First-principles data

B4N2PSb (space group Cm) by r2SCAN-L → density of electronic states g(E) within roughly 0.2 eV on either side of the Fermi level 0.143 states/eV per atom
Ti6CSe2 (space group C2/m), -3.6% biaxial strain in the (001) plane, other dimensions held by DFT (PBEsol) → density of electronic states g(E) within roughly 0.2 eV on either side of the Fermi level 0.611 states/eV per atom, total energy per atom referenced to zero strain 44.18 meV/atom, mean in-plane stress σ∥ (positive = tensile) -14.85 GPa
Nb2Co3Cu (space group R-3m), -2% biaxial strain in the (10-10) plane by revTPSS → density of electronic states g(E) within roughly 0.2 eV on either side of the Fermi level 1.273 states/eV per atom
rhombohedral GaZr₂B (space group R3̄m), (112̄0) biaxial strain, ε = -1% by MS0 → density of electronic states g(E) within roughly 0.2 eV on either side of the Fermi level 0.425 states/eV per atom, average electron speed at the Fermi level 5.132 10⁵ m/s
trigonal Pt₂RhRu₅ (space group P3m1), +1.5% uniaxial strain parallel to [112̄0] by r2SCAN meta-GGA → density of electronic states g(E) within roughly 0.2 eV on either side of the Fermi level 1.006 states/eV per atom, total energy per atom referenced to zero strain 3.715 meV/atom, axial stress under uniaxial loading (tensile positive) 5.700 GPa
tetragonal IrHf (space group P4/mmm) by DFT (PBEsol) → density of electronic states g(E) within roughly 0.2 eV on either side of the Fermi level 0.765 states/eV per atom, average electron speed at the Fermi level 5.198 10⁵ m/s, G_Hill 67.55 GPa, polycrystalline Young's modulus (Hill) 184.3 GPa, elastic constant C11 304.5 GPa, elastic constant C12 160.9 GPa
Ce2CoRuSi2 (space group P-4m2) by mBEEF → density of electronic states g(E) within roughly 0.2 eV on either side of the Fermi level 0.975 states/eV per atom, spin polarization ratio near the Fermi energy 57.71 %, largest atomic spin magnetic moment 0.855 μB
monoclinic Bi₂Ir (space group C2/m) by r2SCAN meta-GGA → density of electronic states g(E) within roughly 0.2 eV on either side of the Fermi level 0.450 states/eV per atom, G_Hill 15.87 GPa, polycrystalline Young's modulus (Hill) 42.37 GPa, Voigt-Reuss-Hill Poisson ratio ν_VRH 0.335, longitudinal sound speed in the polycrystalline material 2.242 km/s, shear sound speed (polycrystalline) 1.116 km/s
cubic Rh₇W (space group Fm3̄m) by PBEsol+SOC → density of electronic states g(E) within roughly 0.2 eV on either side of the Fermi level 0.947 states/eV per atom
tetragonal AlCuCo₂ (space group P4/mmm), in the Ru₂CuAl lattice by r2SCAN meta-GGA → density of electronic states g(E) within roughly 0.2 eV on either side of the Fermi level 0.550 states/eV per atom, average electron speed at the Fermi level 3.673 10⁵ m/s, spin polarization ratio near the Fermi energy -31.41 %, largest atomic spin magnetic moment 1.527 μB
La3Cu2Zn4 (space group C2/m) by DFT (PBEsol) → density of electronic states g(E) within roughly 0.2 eV on either side of the Fermi level 0.766 states/eV per atom, G_Hill 24.12 GPa, polycrystalline Young's modulus (Hill) 64.09 GPa, Voigt-Reuss-Hill Poisson ratio ν_VRH 0.329, longitudinal sound speed in the polycrystalline material 3.640 km/s, shear sound speed (polycrystalline) 1.839 km/s
hexagonal GaCoNb (space group P6̄2m), in the NbCoSn lattice by OFR2 → density of electronic states g(E) within roughly 0.2 eV on either side of the Fermi level 0.851 states/eV per atom
tetragonal ZnAgPtPd (space group I4/mmm) by DFT (PBEsol) → density of electronic states g(E) within roughly 0.2 eV on either side of the Fermi level 0.348 states/eV per atom, G_Hill 48.07 GPa, polycrystalline Young's modulus (Hill) 132.2 GPa, elastic constant C11 237.1 GPa, elastic constant C12 119.6 GPa, elastic constant C13 170.2 GPa
EuCo4P3 (space group P4/mmm) by PBEsol+SOC → density of electronic states g(E) within roughly 0.2 eV on either side of the Fermi level 0.659 states/eV per atom, largest atomic spin magnetic moment 6.428 μB, largest single-atom μ_orb (magnitude) 0.336 μB
rhombohedral titanium diselenide (space group R3̄m), ε_biax = +2.4% in the (0001) plane, all other strains zero by r2SCAN+rVV10 (remark: doubtful: the average over energy may be far from the value at the Fermi level itself, and can even change the other way) → density of electronic states g(E) within roughly 0.2 eV on either side of the Fermi level 0.179 states/eV per atom
tetragonal Au₅Mg₂P₂ (space group P4/mmm) by DFT-LDA → density of electronic states g(E) within roughly 0.2 eV on either side of the Fermi level 0.277 states/eV per atom